At the HISS level, interstitial H near the interface of SiO2 on Si(110) (0.1 Å into the Si from interface 2, bonded to 2 Si at charge +1, bonded to 1 Si at charge -1) (remark: one site in one model; a metastable level in HSE06; its depth differs with its charge; the same calculation in HSE06 missed its lab check) shows a transition level above valence band of Si (+1/0) of 1.17 eV.

According to CCSD(T)//PBE0-D3(BJ), the gas-phase reaction NiCl2(NH2Me) → NiCl2 + MeNH2 (remark: the program warned about an electronic state) has a bond dissociation enthalpy at 298 K of 153.4 kJ/mol.

According to r2SCAN+rVV10, the etch step (*O)2SiF2 + CF4(g) → (*O)SiF3 + *OCF3 (CF4 breaking the Si-O back bond; once the site has reacted with 1 HF) on α-cristobalite SiO<sub>2</sub>(101) slab terminated by 4.9 single Si–OH groups per nm² of surface (supercell cross-section 1.63 nm²) has a zero-point correction to the activation barrier (from the adsorbed state) of -0.01 eV, a zero-point correction to the transition-state energy (relative to the separated reactants) of 0.00 eV, a zero-point correction to the adsorption energy before reaction of 0.01 eV and a zero-point correction to the reaction energy (from the separated reactants to the product) of 0.03 eV.

According to r2SCAN ΔSCF on r2SCAN+rVV10 geometries, a C atom (bonded to H, N and C; one of 2 alike) of intact adsorbed pyridine on a-InGaZnO<sub>4</sub> functionalized with OH at 6.9 groups/nm² (adsorbate coverage of 0.86 per nm²) (remark: not checked against measurements; one small patch, and a learned potential made the glass; the surface is metastable, as it has a lower form; a bond of the surface opens) has a core-level C 1s binding-energy shift (relative to C bonded to H, N and C in gaseous pyridine) of -0.36 eV, an initial-state part of the C 1s shift (relative to C bonded to H, N and C in gaseous pyridine) of 0.83 eV and a final-state (screening) part of the C 1s shift (relative to C bonded to H, N and C in gaseous pyridine) of -1.19 eV.